Computed values

compound, space group, functional, result
BaAg2Sn2, I4/mmm, r2SCAN, real part ε1 of the complex permittivity for 633 nm light 3.1; imaginary dielectric function ε2(633 nm) 13
MoAs, P-6m2, r2SCAN, minimum molybdenum–arsenic bond distance d_min 2.55 Å